Computed values

[r2SCAN on r2SCAN+rVV10 geometries] clean Si(100)-p(2×2) surface with asymmetric dimers, C atom (in CH3Zn; bonded to 3 H and Zn) of reacted ZnMe2 (split into CH3Zn (on Si) and CH3 (on Si)), θ = 0.85 nm⁻² (remark: other products may be lower): Bader charge on C in the ground state = -0.34 e, QTAIM charge of C in the presence of the core hole, including the hole's charge = -1.17 e, ΔN_Bader of the adsorbate (core-hole state minus ground state, overestimates charge transfer) = 0.44
[r2SCAN on r2SCAN+rVV10 geometries] Ru(0001) (clean surface), C atom (bonded to 3 H and C) of intact adsorbed RuCpEt(CO)2, θ = 0.99 nm⁻² (remark: at best metastable, as a reacted form is lower; the hole is probably overscreened in this small cell; a charge-transfer final state, so the main line may lie higher): QTAIM charge of C in the presence of the core hole, including the hole's charge = -1.11 e, ΔN_Bader of the adsorbate (core-hole state minus ground state, overestimates charge transfer) = 0.67